- CaO8Rb2Se2 [R-3m, #166], lattice parameters set to Rb2PbSe2O8 values: revTPSS theoretical minimum direct band gap 3.881 eV
- Na2NbO6Ta [R3, #146]: GW (G0W0 from r2SCAN) theoretical minimum direct band gap 4.369 eV
- ClGeH2I [Pna21, #33]: r2SCAN0 theoretical minimum direct band gap 5.662 eV
- CaO3Zr [Amm2, #38]: HSE06 hybrid DFT theoretical minimum direct band gap 5.623 eV, median optical transition energy 10.22 eV
- C6H2Ga2Cl2O4 [P-1, #2], -0.8% axial strain in the [100] direction: vdW-DF2 theoretical minimum direct band gap 1.746 eV
- Sc3IrO6 [R-3], -0.5% biaxial strain in the (0001) plane: HSE06 hybrid DFT theoretical minimum direct band gap 3.875 eV
- HgS4SnZn2 [I-42m, #121]: WC theoretical minimum direct band gap 1.588 eV
- Mg2S3SeSn2 [R-3m, #166]: HSE06 hybrid DFT theoretical minimum direct band gap 0.989 eV